Calculated properties

formula  symmetry  functional  ΔE_f [eV/atom]
In4PAs2Sb  I-4  DFT-LDA  -0.17
ordered ZnS0.8Te0.2  R3m  r2SCAN+D3(BJ)-ATM  -0.88